1. YTi6Cl16 (#164), u: 4.2, double counting: following, kelvin: 600: PBEsol+DMFT at 600 K with U = 4.2 eV magnetic ions' share of the states at the poorer edge of the gap by DMFT, taken as 0 if there is no gap or a wide band sets it 0.0 %
2. MnGe(BO3)2 (#148), double counting: following, kelvin: 600: PBEsol+DMFT at 600 K magnetic ions' share of the states at the poorer edge of the gap by DMFT, taken as 0 if there is no gap or a wide band sets it 5 %, mean lasting moment of the Mn atoms by DMFT 4.9 μB
3. CrThS3 (#62), u: 5.8, double counting: following, kelvin: 600: PBEsol+DMFT at 600 K with U = 5.8 eV magnetic ions' share of the states at the poorer edge of the gap by DMFT, taken as 0 if there is no gap or a wide band sets it 53 %
4. LiNiO2 (#88), u: 9.8, double counting: following, kelvin: 600: PBEsol+DMFT at 600 K with U = 9.8 eV magnetic ions' share of the states at the poorer edge of the gap by DMFT, taken as 0 if there is no gap or a wide band sets it 47 %
5. Co2SiO4 (Fd-3m), double counting: following, kelvin: 600: PBEsol+DMFT at 600 K magnetic ions' share of the states at the poorer edge of the gap by DMFT, taken as 0 if there is no gap or a wide band sets it 91 %, mean lasting moment of the Co atoms by DMFT 2.9 μB
6. CrCl3 (#193), double counting: following, kelvin: 600: PBEsol+DMFT at 600 K magnetic ions' share of the states at the poorer edge of the gap by DMFT, taken as 0 if there is no gap or a wide band sets it 66 %, mean lasting moment of the Cr atoms by DMFT 3.0 μB
7. CoPd2Hg (#139), double counting: fixed, kelvin: 600: PBEsol+DMFT at 600 K with a fixed double counting magnetic ions' share of the states at the poorer edge of the gap by DMFT, taken as 0 if there is no gap or a wide band sets it 0.0 %
8. MnHF (#31), double counting: following, kelvin: 600: PBEsol+DMFT at 600 K magnetic ions' share of the states at the poorer edge of the gap by DMFT, taken as 0 if there is no gap or a wide band sets it 46 %
9. Rb2NiF5 (#123), double counting: following, kelvin: 600: PBEsol+DMFT at 600 K with no U on the anions magnetic ions' share of the states at the poorer edge of the gap by DMFT, taken as 0 if there is no gap or a wide band sets it 0.0 %
10. Mn3Al5 (#139), double counting: fixed, kelvin: 600: PBEsol+DMFT at 600 K with a fixed double counting magnetic ions' share of the states at the poorer edge of the gap by DMFT, taken as 0 if there is no gap or a wide band sets it 0.0 %
11. VO (#12), double counting: following, kelvin: 600: PBEsol+DMFT at 600 K magnetic ions' share of the states at the poorer edge of the gap by DMFT, taken as 0 if there is no gap or a wide band sets it 0.0 %
12. Rh2CoGe (#139), double counting: fixed, kelvin: 600: PBEsol+DMFT at 600 K with a fixed double counting magnetic ions' share of the states at the poorer edge of the gap by DMFT, taken as 0 if there is no gap or a wide band sets it 0.0 %, mean lasting moment of the Co atoms by DMFT 1.4 μB
13. La2NiGaO6 (#14), u: 12.0, double counting: following, kelvin: 600: PBEsol+DMFT at 600 K with U = 12 eV magnetic ions' share of the states at the poorer edge of the gap by DMFT, taken as 0 if there is no gap or a wide band sets it 0.0 %
14. CoNi (#166), double counting: fixed, kelvin: 600: PBEsol+DMFT at 600 K with a fixed double counting magnetic ions' share of the states at the poorer edge of the gap by DMFT, taken as 0 if there is no gap or a wide band sets it 0.0 %
15. monoclinic trirutile CrTa2O6: PBEsol+DMFT at 600 K magnetic ions' share of the states at the poorer edge of the gap by DMFT, taken as 0 if there is no gap or a wide band sets it 16 %, mean lasting moment of the Cr atoms by DMFT 3.8 μB
16. Ba2FeO4 (#14), u: 10.0, double counting: following, kelvin: 600: PBEsol+DMFT at 600 K with U = 10 eV magnetic ions' share of the states at the poorer edge of the gap by DMFT, taken as 0 if there is no gap or a wide band sets it 40 %